Relaxed structures from a DFT study of a free-standing (211) film of 5 cation layers cut from antipolar orthorhombic (Pbca) Hf0.5Zr0.5O2; indexed on a 10.0 × 5.2 × 5.1 Å cell, Hf and Zr in alternate planes, with 4 × (O replaced by 2 F) on each face per 90 Å² cell

They can include metastable forms, forms that only their symmetry keeps from distorting, and reference structures, such as a clean host or a free molecule. Many lattices were held, and may come from another functional. Learned potentials proposed many of the starting structures, and made any amorphous part.

A film (16 F, 20 Hf, 72 O and 20 Zr atoms), relaxed in r2SCAN+rVV10:
128
Lattice="7.2856 0 0 0.2476 12.3884 0 0 0 29.7" pbc="T T F"
F 0.446 8.023 7.043
F 5.264 10.905 7.015
F 1.305 1.879 7.625
F 6.075 3.232 7.751
F 5.107 8.301 7.764
F 3.366 6.318 7.963
F 2.404 9.554 8.047
O 3.365 3.785 8.241
O 6.922 0.02 8.306
O 3.354 12.264 8.333
O 7.045 5.711 8.368
Zr 5.031 4.926 8.842
Zr 6.971 7.757 8.781
F 7.022 9.963 8.779
Zr 1.568 11.39 8.821
Hf 5.295 11.532 8.814
Zr 2.951 1.926 8.988
Hf 6.962 1.94 9.112
Hf 1.691 5.135 9.094
Hf 3.569 8.181 9.134
O 4.962 1.218 9.405
O 1.673 7.342 9.5
O 1.128 3.326 9.621
O 5.216 6.918 9.78
O 4.283 9.981 9.803
O 1.4 0.795 9.926
O 5.708 3.74 10.184
O 3.277 5.184 10.364
O 1.615 10.499 10.605
O 0.581 5.547 10.947
O 7.04 8.38 10.925
O 6.152 11.638 10.884
O 3.34 2.298 11.057
O 3.448 8.05 11.214
O 6.945 1.856 11.304
Zr 5.004 1.022 11.719
Zr 1.5 7.243 11.736
O 3.49 12.221 11.655
Zr 3.404 10.204 11.821
Zr 6.909 3.987 11.873
Hf 5.413 7.382 11.926
Hf 1.611 1.203 11.976
Hf 7.26 10.328 11.987
Hf 3.533 4.164 12.105
O 5.216 5.396 12.253
O 1.532 3.274 12.491
O 5.367 9.519 12.491
O 5.155 2.904 12.782
O 1.743 9.185 12.751
O 0.813 12.072 12.831
O 2.471 5.895 12.917
O 7.104 7.131 13.134
O 5.162 0.213 13.596
O 4.392 7.645 13.826
O 2.484 1.397 13.875
O 3.523 10.568 13.936
O 7.14 4.401 14.002
O 7.183 10.169 14.174
O 3.487 4.044 14.279
O 7.063 1.942 14.564
Zr 1.514 3.18 14.696
Zr 5.253 9.388 14.671
Zr 3.381 6.16 14.802
Zr 7.165 12.312 14.792
Hf 5.411 3.321 14.866
Hf 1.873 9.559 14.875
Hf 3.541 0.078 15.004
Hf 7.273 6.286 14.986
O 1.678 7.542 15.087
O 5.315 5.419 15.394
O 1.871 11.679 15.494
O 1.634 5.076 15.686
O 4.364 1.83 15.803
O 6.268 8.025 15.787
O 5.504 11.302 15.752
O 3.581 9.229 16.085
O 1.637 2.307 16.548
O 6.278 3.524 16.761
O 0.907 9.79 16.795
O 7.035 0.302 16.933
O 3.622 6.574 16.905
O 7.264 6.189 17.179
O 3.687 12.33 17.183
O 3.527 4.084 17.395
Zr 5.248 5.303 17.587
Zr 3.371 2.1 17.744
Zr 7.178 8.272 17.685
Zr 1.783 11.519 17.685
Hf 1.881 5.489 17.788
Hf 5.636 11.668 17.846
Hf 7.29 2.221 17.947
Hf 3.783 8.446 17.958
O 5.5 9.65 17.998
O 1.852 7.606 18.361
O 5.355 1.406 18.459
O 5.433 7.185 18.629
O 0.895 3.935 18.692
O 1.732 1.1 18.768
O 2.849 10.177 18.789
O 7.378 11.338 19.058
O 5.47 4.264 19.337
O 3.054 5.702 19.471
O 7.383 8.68 19.751
O 4.73 11.872 19.839
O 3.558 2.553 19.902
O 0.333 6.156 20.041
O 7.116 2.122 20.172
O 3.839 8.235 20.274
Zr 5.211 1.274 20.543
Zr 7.092 4.345 20.601
Zr 1.83 7.516 20.568
Hf 5.838 7.546 20.674
Hf 3.753 4.534 20.827
Hf 7.468 10.457 20.834
Hf 1.807 1.71 20.879
Zr 3.748 10.317 20.886
F 1.934 11.904 20.897
O 1.759 3.744 21.29
O 5.697 9.579 21.347
O 5.377 5.71 21.417
O 1.854 9.442 21.384
F 6.615 12.222 21.63
F 5.352 3.163 21.734
F 3.604 1.124 21.888
F 2.718 6.16 21.921
F 7.435 7.565 22.055
F 0.996 1.472 22.6
F 3.758 10.945 22.685

A film (16 F, 20 Hf, 72 O and 20 Zr atoms), relaxed in r2SCAN+rVV10:
128
Lattice="7.2856 0 0 0.2476 12.3884 0 0 0 29.6" pbc="T T F"
F 0.436 8.02 7.025
F 5.256 10.903 6.991
F 1.296 1.874 7.6
F 6.067 3.229 7.729
F 5.099 8.297 7.746
F 3.356 6.315 7.945
F 2.394 9.549 8.028
O 3.358 3.784 8.22
O 6.912 0.017 8.284
O 7.038 5.707 8.35
O 3.345 12.26 8.311
Zr 5.024 4.923 8.823
Zr 6.964 7.753 8.763
F 7.011 9.959 8.76
Zr 1.559 11.386 8.799
Hf 5.285 11.528 8.792
Zr 2.941 1.925 8.964
Hf 6.954 1.938 9.089
Hf 1.685 5.132 9.076
Hf 3.56 8.177 9.116
O 4.953 1.216 9.382
O 1.664 7.338 9.484
O 1.123 3.321 9.595
O 5.208 6.914 9.761
O 4.273 9.978 9.782
O 1.391 0.793 9.902
O 5.702 3.735 10.163
O 3.27 5.179 10.346
O 1.605 10.495 10.583
O 0.574 5.541 10.931
O 7.031 8.375 10.908
O 6.14 11.635 10.86
O 3.331 2.299 11.034
O 3.44 8.046 11.196
O 6.936 1.856 11.281
O 3.48 12.22 11.632
Zr 4.992 1.027 11.691
Zr 1.493 7.235 11.723
Zr 3.394 10.202 11.798
Hf 1.602 1.203 11.949
Zr 6.895 3.984 11.858
Hf 5.405 7.379 11.909
Hf 7.248 10.324 11.962
Hf 3.526 4.163 12.09
O 5.21 5.392 12.232
O 1.522 3.276 12.468
O 5.354 9.515 12.468
O 1.733 9.18 12.729
O 5.144 2.903 12.77
O 0.801 12.072 12.802
O 2.47 5.892 12.904
O 7.096 7.125 13.122
O 5.15 0.211 13.563
O 2.474 1.398 13.847
O 4.388 7.636 13.808
O 3.511 10.564 13.912
O 7.129 4.402 13.988
O 7.17 10.166 14.145
O 3.481 4.043 14.268
O 7.051 1.95 14.55
Zr 5.24 9.385 14.647
Zr 1.504 3.18 14.669
Zr 3.38 6.155 14.795
Zr 7.145 12.316 14.751
Hf 5.404 3.334 14.865
Hf 1.857 9.55 14.85
Hf 3.532 0.077 14.969
Hf 7.253 6.282 14.98
O 1.668 7.535 15.078
O 5.306 5.422 15.392
O 1.853 11.68 15.451
O 1.627 5.071 15.669
O 5.492 11.302 15.717
O 4.364 1.824 15.774
O 6.26 8.03 15.773
O 3.564 9.21 16.05
O 1.641 2.31 16.516
O 6.262 3.54 16.777
O 0.887 9.795 16.772
O 7.03 0.303 16.886
O 3.619 6.547 16.913
O 3.665 12.319 17.14
O 7.245 6.187 17.177
O 3.551 4.072 17.425
Zr 1.731 11.561 17.609
Zr 3.367 2.082 17.716
Zr 5.268 5.28 17.658
Zr 7.152 8.278 17.67
Hf 1.869 5.475 17.764
Hf 5.627 11.675 17.809
Hf 7.309 2.241 17.945
Hf 3.757 8.397 17.916
O 5.456 9.657 17.971
O 5.379 1.432 18.406
O 1.8 7.596 18.353
O 5.419 7.218 18.62
O 1.7 1.074 18.707
O 0.917 3.936 18.664
O 2.825 10.168 18.717
O 7.35 11.352 19.023
O 5.434 4.398 19.498
O 2.957 5.702 19.496
O 4.685 11.93 19.745
O 7.349 8.744 19.751
O 3.548 2.456 19.855
O 7.128 2.102 20.174
O 0.175 6.187 20.163
O 3.756 8.268 20.178
Zr 5.215 1.3 20.495
Zr 1.739 7.471 20.576
Zr 3.556 10.374 20.614
Hf 5.765 7.738 20.651
Zr 7.218 4.275 20.774
Hf 3.648 4.457 20.806
Hf 0.228 10.542 20.833
Hf 1.826 1.477 20.858
O 1.986 11.784 20.903
O 1.867 3.608 21.239
O 5.544 9.735 21.266
O 1.848 9.377 21.432
F 4.972 6.018 21.514
F 6.561 12.235 21.632
F 5.201 3.184 21.711
F 3.655 0.994 21.893
F 2.528 6.116 21.927
F 7.22 7.734 22.093
F 0.967 1.462 22.575
F 7.078 4.767 22.609

A film (16 F, 20 Hf, 72 O and 20 Zr atoms), relaxed in r2SCAN+rVV10:
128
Lattice="7.2856 0 0 0.2476 12.3884 0 0 0 29.8" pbc="T T F"
F 0.443 8.021 7.043
F 5.267 10.906 7.008
F 1.304 1.877 7.62
F 6.074 3.23 7.746
F 5.107 8.298 7.766
F 3.367 6.315 7.963
F 2.403 9.55 8.045
O 3.365 3.785 8.24
O 6.921 0.017 8.304
O 3.353 12.261 8.328
O 7.045 5.708 8.366
Zr 5.032 4.926 8.838
Zr 6.973 7.754 8.783
F 7.02 9.96 8.779
Zr 1.568 11.386 8.819
Hf 5.294 11.529 8.81
Zr 2.95 1.925 8.984
Hf 6.962 1.938 9.107
Hf 1.692 5.133 9.093
Hf 3.569 8.177 9.135
O 4.961 1.216 9.4
O 1.673 7.338 9.501
O 1.128 3.323 9.615
O 5.218 6.915 9.78
O 4.282 9.978 9.802
O 1.4 0.794 9.922
O 5.708 3.737 10.179
O 3.275 5.182 10.366
O 1.614 10.495 10.602
O 0.581 5.544 10.95
O 7.04 8.374 10.93
O 6.148 11.635 10.88
O 3.34 2.3 11.055
O 3.449 8.046 11.216
O 6.943 1.856 11.3
Zr 5.002 1.025 11.713
Zr 1.502 7.234 11.745
O 3.488 12.219 11.653
Zr 3.405 10.2 11.818
Zr 6.902 3.986 11.871
Hf 5.414 7.382 11.931
Hf 1.611 1.202 11.97
Hf 7.256 10.325 11.985
Hf 3.534 4.169 12.109
O 5.219 5.394 12.25
O 1.529 3.278 12.486
O 5.364 9.512 12.492
O 1.743 9.179 12.749
O 5.152 2.907 12.79
O 0.813 12.071 12.822
O 2.477 5.894 12.93
O 7.103 7.126 13.147
O 5.163 0.204 13.58
O 4.392 7.637 13.836
O 2.484 1.398 13.869
O 3.525 10.557 13.933
O 7.132 4.411 14.005
O 7.18 10.163 14.167
O 3.491 4.051 14.291
O 7.058 1.956 14.568
Zr 1.51 3.191 14.675
Zr 5.253 9.38 14.681
Zr 3.385 6.163 14.835
Zr 7.159 12.316 14.78
Hf 5.416 3.35 14.875
Hf 1.867 9.546 14.87
Hf 3.539 0.061 14.98
Hf 7.259 6.29 15.008
O 1.676 7.533 15.103
O 5.315 5.43 15.429
O 1.864 11.664 15.472
O 1.625 5.073 15.7
O 5.506 11.299 15.74
O 4.39 1.82 15.777
O 6.269 8.023 15.801
O 3.568 9.226 16.094
O 1.649 2.315 16.515
O 6.269 3.541 16.802
O 0.894 9.77 16.788
O 7.036 0.304 16.902
O 3.614 6.573 16.95
O 3.683 12.322 17.148
O 7.246 6.181 17.221
O 3.566 4.085 17.394
Zr 1.767 11.49 17.648
Zr 3.403 2.1 17.662
Zr 5.252 5.309 17.693
Zr 7.159 8.27 17.712
Hf 1.876 5.477 17.8
Hf 5.628 11.671 17.838
Hf 7.305 2.231 17.92
Hf 3.746 8.463 17.991
O 5.477 9.661 17.992
O 5.399 1.422 18.439
O 1.82 7.584 18.407
O 1.735 1.072 18.674
O 0.965 3.883 18.705
O 5.406 7.23 18.669
O 2.805 10.182 18.788
O 7.355 11.364 19.03
O 5.465 4.372 19.517
O 3.008 5.649 19.502
O 3.555 2.483 19.793
O 7.369 8.725 19.767
O 4.674 11.93 19.824
O 0.234 6.154 20.147
O 7.161 2.06 20.249
O 3.772 8.281 20.307
Zr 5.209 1.282 20.52
Zr 1.756 7.502 20.618
Hf 1.881 1.492 20.653
Hf 5.788 7.737 20.69
Zr 7.231 4.276 20.759
Hf 3.646 4.436 20.852
Hf 0.234 10.57 20.85
Zr 3.613 10.408 20.951
O 1.877 11.922 21.005
O 1.875 3.487 21.345
O 5.655 9.705 21.289
O 1.797 9.401 21.449
F 5.001 5.978 21.528
F 5.192 3.164 21.724
F 6.562 12.291 21.703
F 3.573 1.141 21.88
F 2.532 6.044 21.929
F 7.277 7.638 22.106
F 7.099 4.688 22.619
F 3.761 10.891 22.792

A film (16 F, 20 Hf, 72 O and 20 Zr atoms), relaxed in r2SCAN+rVV10:
128
Lattice="7.2856 0 0 0.2476 12.3884 0 0 0 29.7" pbc="T T F"
F 5.29 10.913 7.018
F 0.481 8.073 7.082
F 1.425 1.718 7.558
F 6.214 3.259 7.666
F 5.121 8.294 7.741
F 3.698 3.515 7.983
O 3.352 6.176 8.106
F 2.423 9.552 8.067
O 6.936 0.035 8.314
O 7.02 5.795 8.341
O 3.386 12.225 8.375
Zr 5.079 5.035 8.769
Zr 6.944 7.837 8.797
F 7.034 9.997 8.777
Zr 1.566 11.387 8.816
Hf 5.321 11.512 8.829
Zr 2.984 1.83 8.994
Hf 7.015 1.994 9.057
Hf 1.684 5.287 9.089
Hf 3.546 8.073 9.075
O 1.302 3.338 9.347
O 4.996 1.221 9.393
O 1.62 7.406 9.56
O 5.248 6.929 9.811
O 4.327 9.937 9.807
O 1.42 0.8 9.923
O 5.816 3.766 10.092
O 3.334 4.944 10.269
O 1.608 10.518 10.603
O 0.63 5.536 10.938
O 7.023 8.409 10.947
O 6.165 11.64 10.887
O 3.356 2.254 11.057
O 3.437 8.012 11.201
O 6.981 1.898 11.256
O 3.509 12.209 11.648
Zr 5.035 1.016 11.701
Zr 1.485 7.273 11.771
Zr 3.425 10.193 11.774
Zr 6.885 4.003 11.856
Hf 5.395 7.393 11.929
Hf 1.621 1.2 11.975
Hf 7.262 10.333 12
Hf 3.526 4.131 12.09
O 5.207 5.392 12.222
O 1.53 3.275 12.466
O 5.365 9.523 12.502
O 1.747 9.201 12.742
O 5.162 2.902 12.763
O 0.801 12.09 12.831
O 2.494 5.887 12.879
O 7.093 7.123 13.135
O 5.164 0.219 13.59
O 4.384 7.646 13.828
O 2.483 1.402 13.873
O 3.523 10.57 13.928
O 7.137 4.403 13.999
O 7.185 10.172 14.175
O 3.485 4.035 14.284
O 7.059 1.946 14.562
Zr 1.508 3.182 14.686
Zr 5.246 9.394 14.671
Zr 3.375 6.152 14.789
Zr 7.161 12.316 14.793
Hf 5.41 3.32 14.863
Hf 1.879 9.565 14.869
Hf 3.539 0.075 14.994
Hf 7.266 6.285 14.99
O 1.678 7.54 15.057
O 5.31 5.42 15.388
O 1.868 11.683 15.49
O 1.631 5.08 15.679
O 5.501 11.305 15.749
O 4.365 1.827 15.8
O 6.266 8.027 15.784
O 3.576 9.233 16.084
O 1.632 2.315 16.542
O 6.271 3.528 16.757
O 0.908 9.789 16.791
O 7.032 0.303 16.931
O 3.615 6.577 16.896
O 7.261 6.192 17.176
O 3.682 12.331 17.177
O 3.521 4.086 17.393
Zr 5.24 5.305 17.583
Zr 3.366 2.1 17.737
Zr 7.173 8.276 17.682
Zr 1.78 11.519 17.681
Hf 1.878 5.491 17.783
Hf 5.631 11.67 17.844
Hf 7.286 2.224 17.943
Hf 3.778 8.447 17.956
O 5.496 9.652 17.995
O 1.848 7.608 18.358
O 5.351 1.408 18.455
O 5.428 7.186 18.625
O 0.888 3.938 18.688
O 1.728 1.103 18.762
O 2.845 10.178 18.788
O 7.373 11.338 19.054
O 5.464 4.267 19.333
O 3.049 5.705 19.467
O 7.377 8.681 19.749
O 4.724 11.874 19.836
O 3.553 2.554 19.898
O 0.327 6.158 20.039
O 7.111 2.124 20.167
O 3.834 8.236 20.271
Zr 5.206 1.276 20.54
Zr 7.086 4.347 20.598
Zr 1.824 7.518 20.564
Hf 5.832 7.548 20.671
Hf 3.748 4.536 20.822
Hf 7.463 10.459 20.831
Hf 1.802 1.712 20.873
Zr 3.743 10.319 20.884
F 1.928 11.906 20.894
O 1.754 3.746 21.285
O 5.692 9.581 21.345
O 5.371 5.712 21.413
O 1.848 9.443 21.381
F 6.61 12.225 21.626
F 5.347 3.164 21.73
F 3.598 1.126 21.884
F 2.711 6.161 21.916
F 7.43 7.566 22.051
F 0.989 1.475 22.594
F 3.752 10.949 22.682
